Simulation summary

With GGA-PBEsol, we obtain for ScMn3S4 (R-3m) a DOS within ~0.4 eV of E_F of 0.446 states/eV per atom and a maximum local spin moment of 3.854 μB.

Calculations on L10 NbIr (uniaxial strain ∥ [001]: +2%, transverse dimensions constant) with MN12-L yield a reflectance (589 nm) of 55.41 %, an index of refraction n for 589 nm light of 4.427, an absorption index k at 589 nm of 3.203, an index of refraction n for 193 nm light of 1.218 and an absorption index k at 193 nm of 2.754.

When ZnTe (F-43m) at ambient pressure is measured, the density is 5.636 g/cm³ (300 K). With r²SCAN, we obtain for ZnTe (Pnma) (at p = 0.5 GPa) a lattice parameter a of 8.909 Å, a lattice parameter b of 4.250 Å, a unit cell dimension c of 6.304 Å, a mass per unit volume of 5.371 g/cm^3, an average nearest-neighbour interatomic distance of 2.588 Å and a shortest Te–X distance (X in the first shell) of 2.588 Å.

With r²SCAN, we obtain for NaP3O8 (C2/m) a V/N of 10.9 Å3/atom.